- Ca6VO8 [Fm-3m], Na dopant on a Ca site, 1 of 12 replaced: PBEsol total spin magnetic moment of the cell 1 μB, largest atomic spin magnetic moment 0.420 μB
- TiAlBr2Cl4 [P-1]: MACE-MPA-0 (machine-learned potential) G_VRH 22.25 GPa, Young's modulus (Voigt–Reuss–Hill average) 51.74 GPa, largest normal-mode wavenumber at the simulation cell's Brillouin-zone center 287.1 cm^-1, isotropic Poisson ratio (VRH) 0.163, aggregate compressional wave velocity V_P 4.151 km s⁻¹, polycrystalline shear wave velocity 2.634 km s⁻¹
- Mg4Au2Ag3 [P-3m1]: rMS-RPBEl average DOS within approximately ±0.4 eV of the Fermi level 0.266 states/eV per atom
- Mg2In6Ga [Immm]: PBEsol volume 23.4 Å^3/atom